monoclinic MgZnGa4Se6Te2 [C2, #5] by SCAN => mean electron mass 0.17 electron masses
hexagonal CoGa2Al6 [P-62m, #189], (10-10) face, 5.9 Å thick film by r2SCAN meta-GGA => mean distance to the nearest neighbour 2.502 Å, distance between the film's outermost nuclei 4.223 Å, shortest distance between two atoms 2.409 Å
Sc3RhCo2 [P4/mmm], (101) surface, 11.8 Å film by HSE06 hybrid DFT => work function 3.41 eV
cubic PdAsS [P213, #198] by mBEEF => density of states within about 0.4 eV of the Fermi level 0.428 states/eV per atom